{"compound": "ZnₓCd₁₋ₓTe (x = 0.3125)/InSb interface, coherently strained to (110)-oriented InSb", "method": "HSE06+SOC", "valence band offset of Zn₀.₃₁₂₅Cd₀.₆₈₇₅Te with respect to InSb [eV]": -0.669, "theoretical band gap of Zn₀.₃₁₂₅Cd₀.₆₈₇₅Te [eV]": 1.22, "theoretical band gap of InSb [eV]": 0.0771}
{"compound": "AlₓGa₁₋ₓN (x = 0.1875)/AlN interface, coherently strained to (0001)-oriented Al₀.₁₈₇₅Ga₀.₈₁₂₅N", "method": "HSE06+SOC", "remark": "this method failed a lab check: barrier for holes", "valence band offset of Al₀.₁₈₇₅Ga₀.₈₁₂₅N with respect to AlN [eV]": 0.435}
{"compound": "LaₓY₁₋ₓAlO₃ (x = 0.5)/SrTiO₃ interface, coherently strained to (001)-oriented LaAlO₃", "method": "a dielectric-dependent hybrid+SOC", "valence band offset of La₀.₅Y₀.₅AlO₃ with respect to SrTiO₃ [eV]": -0.290, "theoretical band gap of La₀.₅Y₀.₅AlO₃ [eV]": 6.62, "theoretical band gap of SrTiO₃ [eV]": 3.71}
{"compound": "SrSnO3/AgTaO3 on AgTaO3(001)", "method": "a dielectric-dependent hybrid+SOC", "valence band offset of SrSnO₃ with respect to AgTaO₃ [eV]": -1.23, "theoretical band gap of SrSnO₃ [eV]": 4.67, "theoretical band gap of AgTaO₃ [eV]": 3.32}
{"compound": "La₀.₅Y₀.₅Al₀.₅In₀.₅O₃/AgNbO₃ interface, coherently strained to (001)-oriented NdGaO₃", "method": "a dielectric-dependent hybrid+SOC", "valence band offset of La₀.₅Y₀.₅Al₀.₅In₀.₅O₃ with respect to AgNbO₃ [eV]": -1.30, "theoretical band gap of La₀.₅Y₀.₅Al₀.₅In₀.₅O₃ [eV]": 6.42, "theoretical band gap of AgNbO₃ [eV]": 2.06}
{"compound": "AlₓGa₁₋ₓN (x = 0.25)/AlₓGa₁₋ₓN (x = 0.0625) interface, coherently strained to (0001)-oriented GaN", "method": "HSE06+SOC", "remark": "this method failed a lab check: barrier for holes", "valence band offset of Al₀.₂₅Ga₀.₇₅N with respect to Al₀.₀₆₂₅Ga₀.₉₃₇₅N [eV]": -0.127}
{"compound": "InₓGa₁₋ₓP (x = 0.5625)/Ge interface, coherently strained to (110)-oriented GaAs", "method": "HSE06+SOC", "valence band offset of In₀.₅₆₂₅Ga₀.₄₃₇₅P with respect to Ge [eV]": -0.959, "theoretical band gap of In₀.₅₆₂₅Ga₀.₄₃₇₅P [eV]": 1.85, "theoretical band gap of Ge [eV]": 0.711}
{"compound": "AgNbO₃/CaₓPb₁₋ₓSnO₃ (x = 0.5) interface, coherently strained to (001)-oriented SrTiO₃", "method": "a dielectric-dependent hybrid+SOC", "valence band offset of AgNbO₃ with respect to Ca₀.₅Pb₀.₅SnO₃ [eV]": -0.0657, "theoretical band gap of AgNbO₃ [eV]": 2.18, "theoretical band gap of Ca₀.₅Pb₀.₅SnO₃ [eV]": 3.51}